HSE predicts that trigonal ordered ZnS0.25Se0.75 (P3m1, No. 156) (under biaxial strain of -1.5% in the (0001) plane, other dimensions fixed) has a calculated E_gap of 2.52 eV.
vdW-DF-cx predicts that Nb6VPt (Pm-3) has a calculated E_gap of 0.00 eV.